DFT results

crystal, symmetry, theory, remark, heat of formation [eV per atom]
Ti4S2Te3Se3, No. 6, DFT-HSE06, doubtful: it includes the strain energy of another functional's geometry, -1.1